a-Ga-Zn-O (cation ratio Ga:Zn = 1:1), H atom (of a hydroxyl; nearest O at 0.983 and 2.01 Å; its O has Zn at 2.04 Å (which has 4 O), Zn at 2.08 Å (4 O), Zn at 2.15 Å (4 O)) at interstitial H (charge +1; as a hydroxyl; nearest metals Zn at 2.4 Å, Zn at 2.5 Å, Zn at 2.5 Å, Ga at 3.0 Å and Zn at 3.0 Å) | LAK on r2SCAN geometries (remark: such values missed their lab check, which had only other elements; a learned potential made the glass) | ²H C_Q 0.246 MHz | asymmetry parameter of the nuclear quadrupole interaction 0.02
a-In-Zn-O (cation ratio In:Zn = 1:3), H atom (of a hydroxyl; nearest O at 1.000 and 1.59 Å; its O has Zn at 1.97 Å (which has 5 O), Zn at 2.00 Å (4 O), Zn at 2.02 Å (4 O)) at interstitial H (charge -1; as a hydroxyl; nearest metals Zn at 2.2 Å, Zn at 2.4 Å, Zn at 2.5 Å, Zn at 2.5 Å and Zn at 2.6 Å) | LAK on r2SCAN geometries (remark: such values missed their lab check, which had only other elements; a learned potential made the glass; it may ionize in a larger cell; metals trap two of the electrons, and in HSE06 such forms are almost never as stable as charge +1) | ²H C_Q 0.181 MHz | asymmetry parameter of the nuclear quadrupole interaction 0.06
amorphous oxide with a metal composition of In:Ga:Zn = 10:1:1, H atom (of a hydroxyl; nearest O at 0.992 and 1.73 Å; its O has In at 2.19 Å (which has 6 O), In at 2.20 Å (4 O)) at interstitial H (charge -1; as a hydroxyl; nearest metals In at 2.7 Å, In at 2.8 Å, In at 2.8 Å, In at 3.0 Å and In at 3.0 Å) | r²SCAN (remark: such values missed their lab check, which had only other elements; a learned potential made the glass; metals trap two of the electrons, and in HSE06 such forms are almost never as stable as charge +1; includes a lasting rearrangement of the glass) | ²H C_Q 0.213 MHz | asymmetry parameter of the nuclear quadrupole interaction 0.06
a-Ga-Zn-O (cation ratio Ga:Zn = 2:1), H atom (of a hydroxyl; nearest O at 0.976 and 2.01 Å; its O has Ga at 2.00 Å (which has 5 O), Ga at 2.14 Å (5 O), Zn at 2.15 Å (4 O)) at interstitial H (charge -1; as a hydroxyl; nearest metals Ga at 2.5 Å, Zn at 2.6 Å, Ga at 2.7 Å, Zn at 2.7 Å and Zn at 2.9 Å) | HSE06 on r2SCAN geometries (remark: such values missed their lab check, which had only other elements; a learned potential made the glass; metals trap two of the electrons; includes a lasting rearrangement of the glass) | ²H C_Q 0.260 MHz | asymmetry parameter of the nuclear quadrupole interaction 0.02
amorphous In-Ga-Zn oxide (In:Ga:Zn = 1:4:1), H atom (neighbours Zn at 1.64 Å (which has 4 O), Zn at 1.78 Å (4 O); nearest O at 2.44 and 2.48 Å) at an O vacancy holding one H (charge -1; as H on metal; the missing O was bonded to 3 Ga and 1 Zn; nearest metals Ga at 1.5 Å, Ga at 1.8 Å, Zn at 2.2 Å, Ga at 2.4 Å and Zn at 3.4 Å) | LAK on r2SCAN geometries (remark: such values missed their lab check, which had only other elements; a learned potential made the glass; it may ionize in a larger cell; metals trap two of the electrons, and in HSE06 such forms are almost never as stable as charge +1) | ²H C_Q 0.048 MHz | asymmetry parameter of the nuclear quadrupole interaction 0.69
amorphous Ga-Zn oxide (Ga:Zn = 5:1), H atom (neighbours Ga at 1.66 Å (which has 3 O), Ga at 1.77 Å (3 O); nearest O at 2.55 and 2.65 Å) at an O vacancy holding one H (charge +1; as H on metal; the missing O was bonded to 3 Ga and 1 Zn; nearest metals Ga at 1.7 Å, Ga at 2.1 Å, Ga at 2.3 Å, Zn at 2.8 Å and Ga at 3.5 Å) | LAK on r2SCAN geometries (remark: such values missed their lab check, which had only other elements; a learned potential made the glass) | ²H C_Q 0.073 MHz | asymmetry parameter of the nuclear quadrupole interaction 0.32
a-In-Zn-O (cation ratio In:Zn = 2:1), H atom (neighbours Zn at 1.91 Å (which has 4 O), In at 2.01 Å (6 O), Zn at 2.06 Å (4 O); nearest O at 2.59 and 2.62 Å) at interstitial H (charge -1; as H on metal; nearest metals Zn at 1.9 Å, In at 2.0 Å, Zn at 2.1 Å, Zn at 2.8 Å and In at 3.3 Å) | LAK on r2SCAN geometries (remark: such values missed their lab check, which had only other elements; a learned potential made the glass; usually not the lowest form at this charge) | ²H C_Q 0.020 MHz | asymmetry parameter of the nuclear quadrupole interaction 0.68
amorphous oxide with a metal composition of In:Ga:Zn = 2:3:1, H atom (neighbours Zn at 1.65 Å (which has 3 O), Zn at 1.68 Å (3 O); nearest O at 2.54 and 2.79 Å) at an O vacancy holding one H (charge +1; as H on metal; the missing O was bonded to 1 In, 1 Ga and 2 Zn; nearest metals Zn at 1.9 Å, Zn at 2.0 Å, Ga at 2.1 Å, In at 2.4 Å and In at 3.3 Å) | HSE06 on r2SCAN geometries (remark: such values missed their lab check, which had only other elements; a learned potential made the glass; the sign means little, as η is near 1) | ²H C_Q -0.043 MHz | asymmetry parameter of the nuclear quadrupole interaction 0.95